First-principles data

LaMnAl11 intermetallic (C2/m, monoclinic) | r2SCAN | nearest neighbours (Mn–Al) 2.60 Å | nearest neighbours (Al–Al) 2.61 Å | nearest neighbours (La–Al) 3.29 Å
NiIr2Te4 (Fd-3m) | r2SCAN | nearest neighbours (Ni–Te) 2.47 Å | nearest neighbours (Ir–Te) 2.66 Å
C13H12Cl2N2OZn (P-1, triclinic) | r2SCAN+rVV10 | nearest neighbours (H–C) 1.08 Å | nearest neighbours (N–C) 1.29 Å | nearest neighbours (C–O) 1.33 Å | nearest neighbours (N–Zn) 2.04 Å | nearest neighbours (Zn–Cl) 2.20 Å
Ti2FePdCu2Al2 (P-4m2, tetragonal) | r2SCAN | nearest neighbours (Cu–Al) 2.58 Å | nearest neighbours (Fe–Al) 2.58 Å | nearest neighbours (Ti–Cu) 2.58 Å | nearest neighbours (Ti–Fe) 2.58 Å | nearest neighbours (Pd–Al) 2.64 Å